fluorinated α-Al₂O₃(0001) with 15.3 F/nm², reaction AlI2* + F* → Al vacancy + AlFI2(g) at a top Al atom (originally bonded to 3 O and 3 F), 1.37 nm² cell | ωB97M-V//r2SCAN+rVV10 (remark: not checked against measurements) | desorption energy of the etch product: 1.64 eV
sixfold-coordinated site on GaF₃(011̄2), reaction Ga(hfac)2* + F* → Ga vacancy + GaF(hfac)2(g) at a top Ga atom (originally bonded to 6 F), 2.01 nm² cell | HSE06-D3(BJ)//r2SCAN+rVV10 (remark: not checked against measurements; a state may be metastable) | desorption energy of the etch product: 3.40 eV
Cl-terminated (1̄11) surface of monoclinic HfO₂ with 9.2 Cl atoms per nm², reaction HfI* + 3 Cl* → Hf vacancy + HfCl3I(g) at a top Hf atom (originally bonded to 4 O and 3 Cl), 1.31 nm² cell | r2SCAN+rVV10 (remark: not checked against measurements; includes the strain of a crowded layer; may include a rearrangement of the surface) | desorption energy of the etch product: 1.53 eV
LaF₃ (0001) surface, reaction LaCl3* → La vacancy + LaCl3(g) at a top La atom (originally bonded to 9 F), 1.33 nm² cell | rev-vdW-DF2//r2SCAN+rVV10 (remark: not checked against measurements) | desorption energy of the etch product: 5.91 eV
amorphous form of AlF₃, reaction AlH2* + F* → Al vacancy + AlH2F(g) at a top Al atom (originally bonded to 5 F), 1.39 nm² cell | r2SCAN+rVV10 (remark: not checked against measurements; a state may be metastable; one site of one small amorphous model) | desorption energy of the etch product: 3.76 eV
YF3(010), reaction Y(OCH3)3* → Y vacancy + Y(OCH3)3(g) at a top Y atom (originally bonded to 8 F), 1.66 nm² cell | RPBE//r2SCAN+rVV10 (remark: not checked against measurements; a state may be metastable) | desorption energy of the etch product: 2.34 eV
fluorinated β-Ga2O3(010), with 11.6 F per nm², reaction Ga(HCOO)2* + F* → Ga vacancy + GaF(HCOO)2(g) at a top Ga atom (originally bonded to 3 F and 2 O), 1.37 nm² cell | rev-vdW-DF2//r2SCAN+rVV10 (remark: not checked against measurements; the surface is metastable, as it has a lower form) | desorption energy of the etch product: 4.78 eV
amorphous HfF4, reaction Hf(C2H5)3* + F* → Hf vacancy + HfF(C2H5)3(g) at a top Hf atom (originally bonded to 6 F), 1.39 nm² cell | rev-vdW-DF2//r2SCAN+rVV10 (remark: not checked against measurements; one site of one small amorphous model) | desorption energy of the etch product: 1.98 eV